First-principles data

We ran PBE on BeNb2O4 (Pmc21, #26) and found that its V/N is 10.8 Å^3/atom.